Calculated properties

r²SCAN+rVV10 gives N2 on Mo(110) bearing a (2×1) half layer of O at threefold sites (adsorbed as the whole molecule, 0.89 per square nanometre) a shortest interfacial N-Mo bond, adsorbate N to substrate Mo of 2.15 Å and a largest change in N-N bond length on adsorption of 0.014 Å.